Calculated properties

[r2SCAN] As5LaSbY5 in #1: mass density = 5.661 g/cm^3, average nearest-neighbor distance ⟨dNN⟩ = 2.921 Å, cell parameter a = 7.291 Å, unit cell dimension b = 7.293 Å, c-axis lattice parameter = 7.295 Å, Sb–neighbour distance averaged over the 6 closest atoms = 3.061 Å
[PBEsol] La4AlGa3 in C2/m: formation energy = -0.56 eV atom⁻¹
[PBEsol] CRhTa2 in #166, vanadium substituting for tantalum, 1 out of 14: substitutional energy = 0.20 eV
[HISS] Cd2F5K(100) in #71, 3.5 Å thick: theoretical Eg = 6.53 eV
[r2SCAN] Fe6CSi2 in P-62m: density of states within about 0.4 eV of the Fermi energy = 0.433 states/eV per atom, spin polarisation of the electronic states near the Fermi level = -58.47 %, highest spin magnetic moment among all atomic sites = 2.428 μ_B
[MN15] Cl2F4Rb3Rh in #12: theoretical Eg = 6.14 eV
[r2SCAN] BiSbSe5Sn2(010) in #8, 5.8 Å thick: valence band maximum below the vacuum level = 4.82 eV
[r2SCAN] TlNiO3 in Pnma, (100) surface, 8.0 Å film: magnetic moment = 0.20 Bohr magnetons per atom
[rev-vdW-DF2] Mg2YAg in F-43m (remark: doubtful: it includes the strain energy of another functional's geometry): formation energy = -0.20 eV atom⁻¹
[r2SCAN] CF2Y2, (11-20) film, thickness t ≈ 7 Å (ordered-cell indices): valence band maximum below the vacuum level = 3.05 eV
[vdW-DF3-opt2] Br6CaSn2 in #12, silver substituting for tin, 1 out of 6 (remark: doubtful: it includes the strain energy of another functional's geometry): substitutional energy = 1.79 eV
[PBEsol] zincblende HgTe, antimony substituting for mercury, Sb doping level: 6.25% (remark: doubtful: the k-mesh, or the interpolation on it, may be too coarse): reflectivity at 589 nm = 35.37 %, real part of the complex refractive index at 589 nm = 3.279, 589 nm extinction coefficient = 1.409
[HSE03] TaTi in #123: theoretical Eg = 0.00 eV
[HSE12] Ag3PSe4(100) in #31, 3.9 Å thick: valence band maximum below the vacuum level = 6.08 eV
[PBEsol] Al2C2CrNb3 in #156, indium substituting for aluminum (15-fold site), 1 out of 8: density of states within about 0.4 eV of the Fermi energy = 0.504 states/eV per atom
[PBEsol] Rh2Si2U in #69, neutral uranium vacancy, 30-atom host supercell: density of states within about 0.4 eV of the Fermi energy = 1.405 states/eV per atom, spin polarisation of the electronic states near the Fermi level = 5.55 %, total magnetization of the cell = 2.176 μ_B, highest spin magnetic moment among all atomic sites = 1.763 μ_B
[r2SCAN+rVV10] BNi6Sn2(111) in #225, 4.3 Å thick: surface energy γ = 1.68 J/m^2
[DD-RSH-CAM] CdTe, ruthenium substituting for cadmium, 1 out of 16: total magnetization of the cell = 2 μ_B, highest spin magnetic moment among all atomic sites = 1.649 μ_B
[PBEsol+D3(BJ)] ordered Ga0.4Al0.6P(100) in #5, 8.6 Å thick: valence band maximum below the vacuum level = 5.06 eV
[HSEsol] Cu5Rh3 in #166, neutral copper vacancy (site 1 of 3), 32-atom host supercell: density of states within about 0.4 eV of the Fermi energy = 0.644 states/eV per atom
[HSE06] monoclinic O4WZn, gallium substituting for tungsten, 1 out of 4: theoretical widest band gap in the vicinity of the Fermi level = 1.760 eV, theoretical highest occupied to lowest unoccupied eigenvalue gap = 0.371 eV, total magnetization of the cell = 3 μ_B, highest spin magnetic moment among all atomic sites = 0.755 μ_B
[WC] ScPtGe in Pnma, (001) surface, 7.4 Å film: electron work function = 3.24 eV
[PET-MAD-S 1.6 (machine-learned potential)] In2LaYZn2 in #164: single-crystal elastic constant C44 = 45.72 GPa, isotropic Poisson ratio (VRH) = 0.229, aggregate compressional wave velocity VP = 4.262 km/s, transverse wave speed cT in a polycrystalline solid = 2.528 km/s, elastic Debye temperature θD = 288.9 K
[r2SCAN] ThFe2Ge2 in I4/mmm, (101) surface, 3.8 Å film: density of states within about 0.2 eV of the Fermi energy = 0.489 states/eV per atom, spin polarisation of the electronic states near the Fermi level = -23.13 %, highest spin magnetic moment among all atomic sites = 2.585 μ_B